DFT results

Crystal	Case	Theory	Remark	Result
pristine am-InGaZnO4 surface	surface Zn atom (bonded to 3 O; 1.4 Å below the adsorbate-free surface's top heavy atom) beside reacted H2O (split into OH (on Ga and In) and H (on O)), θ = 0.86 nm⁻²	r2SCAN+rVV10	one small patch, and a learned potential made the glass; other products may be lower	minimum Zn–O bond length 1.82 angstrom; largest bonded Zn–O distance 2.04 angstrom
O-O dimer formed by self-trapped holes (peroxide, defect charge +2) in an amorphous oxide with cation ratio In:Ga:Zn = 4:1:1	on atoms within a few Å of an O site at the top of the valence band, originally bonded to Ga at 1.83 Å, Zn at 1.94 Å, Zn at 2.10 Å, In at 2.17 Å, Fermi level at the conduction band minimum, against the perfect film	DFT-r2SCAN	a learned potential made the glass; not checked against measurements, and a related check on crystals missed; one site in one model	E_form, charge state +2 2.31 eV
reaction CH2CHCHCHO* + O* → CH2CHCHCO* + OH* on the Rh(111) surface	-	harmonic transition-state theory on optB88-vdW//rev-vdW-DF2	the same calculation in rev-vdW-DF2 missed its lab check on barriers	lg(kf/s⁻¹) at 200 °C, site-normalised, unit coverages -0.5; lg(kf/s⁻¹) at 300 °C, site-normalised, unit coverages 1.9; lg(kf/s⁻¹) at 400 °C, site-normalised, unit coverages 3.6; log10 kb (s⁻¹ per site, unit coverages) at 300 °C 1.9
wurtzite GaN with Ca on 8.33% of the cation sites and Ge on 8.33% of the cation sites	stress-free, one quasi-random Ga40Ca4Ge4N48 cell, single domain	DFT-HSE06	not checked against measurements	stiffness coefficient C11 321 GPa; stiffness coefficient C12 124 GPa; stiffness coefficient C13 101 GPa; stiffness coefficient C33 336 GPa; stiffness coefficient C44 86 GPa